DFT results

Task: estimate the r2SCAN+U and HSE06 result for O3VZn [P-1].
Answer: largest ω_LO among the polar modes 856 cm-1

Task: estimate the r²SCAN result for wurtzite-stannite Cu2CdGeS4 [Pmn21].
Answer: average static dielectric constant 10.3, average polar phonon energy 31 meV and ⟨ħω_ph⟩ 25 meV